crystal	case	functional	remark	result
near-interfacial In_i defect in an a-Al$_{2}$O$_{3}$/a-InGaZn$_{4}$O$_{7}$ stack	0.7 Å from interface 2 in a-InGaZn$_{4}$O$_{7}$, bonded to 5 O for q = +3 and to 5 O for q = +1	HSE06	one site in one model; includes a wider rearrangement of the stack; the defect moves or rebonds away from this site; not converged with the cell's size; this method missed its lab check	effective correlation energy U (negative for negative-U behavior), charge state +2 -0.50 eV
near-interface V_P, fully strained (pseudomorphic) In$_{0.5}$Ga$_{0.5}$P on GaAs(001)	In$_{0.5}$Ga$_{0.5}$P side of interface 1, d = 0.7 Å, NN = 3 Ga + 1 In	HISS	one site in one model; includes a wider rearrangement of the stack; not converged with the cell's size; the same calculation in HSE06 missed its lab check	effective correlation energy U (negative for negative-U behavior), charge state -2 -0.09 eV
N vacancy near the amorphous Al$_{2}$O$_{3}$/amorphous Si$_{3}$N$_{4}$ interface	3.1 Å deep in the a-Si$_{3}$N$_{4}$ layer measured from interface 2, bonded to 3 Si	TASK	one site in one model; the carrier is trapped on other atoms nearby; not converged with the cell's size; the same calculation in HSE06 missed its lab check	effective correlation energy U (negative for negative-U behavior), charge state +2 -0.64 eV; effective correlation energy U (negative for negative-U behavior), charge state +1 3.45 eV
vacancy on a Mo site near the interface of amorphous SiO$_{2}$ on monolayer MoS$_{2}$	3.1 Å into the 2D MoS$_{2}$ monolayer from interface 2, 6 S nearest neighbours	TASK	one site in one model; includes a wider rearrangement of the stack; the carrier is trapped on other atoms nearby; not converged with the cell's size; the same calculation in HSE06 missed its lab check	effective correlation energy U (negative for negative-U behavior), charge state 0 0.94 eV; effective correlation energy U (negative for negative-U behavior), charge state -1 0.53 eV
interstitial O near the interface of SiO2 on 4H-SiC(11-20)	0.8 Å into the amorphous SiO2 from interface 1, bonded to 2 Si at charge +1, bonded to 2 Si at charge -2	HSE06	one site in one model; its rebonding leaves an atom further out short of a bond; the defect moves or rebonds away from this site; a charge may be bound only by the small cell; its depth differs with its charge; this method missed its lab check	effective correlation energy U (negative for negative-U behavior), charge state 0 0.51 eV
Al vacancy near the interface of SiO$_{2}$ on polar Al$_{0.25}$Ga$_{0.75}$N surfaces	interface 2: N-polar Al$_{0.25}$Ga$_{0.75}$N(000-1) against SiO$_{2}$, site 1.4 Å into Al$_{0.25}$Ga$_{0.75}$N with 4 N neighbours	HSE06	one site in one model; this method missed its lab check	effective correlation energy U (negative for negative-U behavior), charge state -2 0.88 eV
N replacing O near the interface of an amorphous Al$_{2}$O$_{3}$ layer on amorphous InGaZnO$_{4}$	interface 2, depth 6.6 Å into a-InGaZnO$_{4}$, CN(Ga) = 2, CN(In) = 1, CN(Zn) = 1	r2SCAN	one site in one model; includes a wider rearrangement of the stack; not converged with the cell's size; its depth differs with its charge; the same calculation in HSE06 missed its lab check	effective correlation energy U (negative for negative-U behavior), charge state 0 -0.39 eV
single oxygen vacancy near the interface between (100)-oriented orthorhombic HfO$_{2}$ and the amorphous Al$_{2}$O$_{3}$ beneath it	5.1 Å deep in the a-Al$_{2}$O$_{3}$ layer measured from interface 2, bonded to 3 Al	HISS	one site in one model; a lower structure may be missing; the same calculation in HSE06 missed its lab check	effective correlation energy U (negative for negative-U behavior), charge state +1 -0.11 eV
O vacancy near the amorphous La$_{2}$O$_{3}$/amorphous SiO$_{2}$ interface	2.2 Å deep in the a-La$_{2}$O$_{3}$ layer measured from interface 2, bonded to 4 La	TASK	one site in one model; a nearby site is lower; a lower state of another sort isn't counted; not converged with the cell's size; a lower structure may be missing; the same calculation in HSE06 missed its lab check	effective correlation energy U (negative for negative-U behavior), charge state +1 -0.05 eV
near-interface oxygen vacancy in the a-Al$_{2}$O$_{3}$/ZnO(11-20) stack	2.3 Å deep in the a-Al$_{2}$O$_{3}$ layer measured from interface 2, bonded to 3 Al	r2SCAN	one site in one model; a nearby site is lower; a lower state of another sort isn't counted; not converged with the cell's size; a lower structure may be missing; the same calculation in HSE06 missed its lab check	effective correlation energy U (negative for negative-U behavior), charge state +1 1.00 eV
O interstitial near the o-Hf$_{0.5}$Zr$_{0.5}$O$_{2}$(100)/a-SiO$_{2}$ interface	1.6 Å into the orthorhombic Hf0.5Zr0.5O2 from interface 2, bonded to 2 Hf + 1 O + 1 Zr at charge +2, bonded to 1 Hf + 2 Zr at charge -2	r2SCAN	one site in one model; its depth differs with its charge; the same calculation in HSE06 missed its lab check	effective correlation energy U (negative for negative-U behavior), charge state +1 0.59 eV
near-interfacial O_i defect in an a-SiO$_{2}$/a-InGaZnO$_{4}$ stack	on the a-InGaZnO$_{4}$ side, 3.7 Å from interface 1, bonds: 1 O at charge +2, 2 Ga and 1 In at charge -2	r2SCAN	one site in one model; includes a wider rearrangement of the stack; the defect moves or rebonds away from this site; not converged with the cell's size; its depth differs with its charge; the same calculation in HSE06 missed its lab check	effective correlation energy U (negative for negative-U behavior), charge state +1 0.72 eV; effective correlation energy U (negative for negative-U behavior), charge state -1 -0.33 eV
near-interface O_i at the GaN(0001)/Al$_{2}$O$_{3}$ interface	3.2 Å into the GaN from interface 1, the Ga face, (0001), of GaN against Al2O3, bonded to 4 Ga at charge +2, bonded to 2 Ga + 1 N at charge 0	r2SCAN	one site in one model; includes a wider rearrangement of the stack; the defect moves or rebonds away from this site; the same calculation in HSE06 missed its lab check	effective correlation energy U (negative for negative-U behavior), charge state +1 -0.20 eV
O_i in a-In-Zn-O (In:Zn = 5:1)	at the position where it settles into a peroxide moiety at charge 0, one O threefold coordinated by In at 2.19, 2.20 and 2.64 Å, the other twofold at 2.13 and 2.29 Å	HSE06	a learned potential made the glass; not checked against measurements, and a related check on crystals missed; a single hole may be bound too weakly; one site in one model; includes a lasting rearrangement of the glass; a lower form of another sort isn't counted	effective correlation energy U -0.86 eV
V_Ga near the Al$_{2}$O$_{3}$/In$_{0.5}$Ga$_{0.5}$As(110) interface	d = 5.0 Å from interface 1 on the In$_{0.5}$Ga$_{0.5}$As side, upper In$_{0.5}$Ga$_{0.5}$As (110) face contacting Al$_{2}$O$_{3}$, 4×As coordination	HISS	one site in one model; includes a wider rearrangement of the stack; not converged with the cell's size; the same calculation in HSE06 missed its lab check	effective correlation energy U (negative for negative-U behavior), charge state -2 0.36 eV
V_C near the Al$_{2}$O$_{3}$/4H-SiC(0001) interface	interface 1: Al$_{2}$O$_{3}$ on Si-face 4H-SiC(0001), depth in SiC: 1.4 Å, nearest neighbors of site: 4 Si	HISS	one site in one model; the defect moves or rebonds away from this site; the same calculation in HSE06 missed its lab check	effective correlation energy U (negative for negative-U behavior), charge state +1 -0.11 eV; effective correlation energy U (negative for negative-U behavior), charge state 0 1.22 eV